First-principles data

[SCAN] Cs2Pb2Cl3Br3 (Amm2) (remark: doubtful: it includes the strain energy of another functional's geometry): formation energy = -1.7 eV per atom
[SCAN] Ga4As3P (P-43m, No. 215) (remark: doubtful: it includes the strain energy of another functional's geometry): formation energy = -0.4 eV per atom
[r²SCAN] wurtzite InP (P63mc): formation energy = -0.4 eV per atom [expt.: InP (F-43m): formation enthalpy -88.7 kJ/mol (298 K)]
[GGA-PBE] Pb2ZrTiO6 (I4mm, No. 107): formation energy = -2.4 eV per atom
[SevenNet-0 (machine-learned potential)] In2AlGaO6 (R3): formation energy = -2.0 eV per atom
[PET-OMat-S (machine-learned potential)] KFe2S3 (Cmcm): formation energy = -0.7 eV per atom
[MACE-MPA-0 (machine-learned potential)] GaAl3As4 (R3m, No. 160): formation energy = -0.5 eV per atom
[optB88-vdW] W2Mo2Te3SSe4 (Pm, No. 6) (remark: doubtful: it includes the strain energy of another functional's geometry): formation energy = -0.4 eV per atom
[MS2] In2PSb (Pmn21, No. 31) (remark: doubtful: it includes the strain energy of another functional's geometry): formation energy = -0.1 eV per atom
[PET-OMAD-S+D3(BJ) (machine-learned potential)] BiSbS3 (C2/m, No. 12): formation energy = -0.4 eV per atom
[RPBE] β-Sn3N4 (P63/m) (remark: doubtful: it includes the strain energy of another functional's geometry): formation energy = 0.5 eV per atom
[PET-OMat-S (machine-learned potential)] HfZr2CN2 (P3m1, No. 156): formation energy = -1.6 eV per atom
[TPSS] YB2C2 (P4/mbm, No. 127): formation energy = -0.6 eV per atom
[r2SCAN+D3(BJ)] ZnCd3TeSe3 (R3m, No. 160): formation energy = -0.7 eV per atom
[r2SCAN+D3(BJ)] Ga4TeSSe2 (P3m1, No. 156): formation energy = -0.6 eV per atom
[r²SCAN] 3R-MoSSe (R3m, No. 160) (remark: doubtful: it includes the strain energy of another functional's geometry): formation energy = -0.9 eV per atom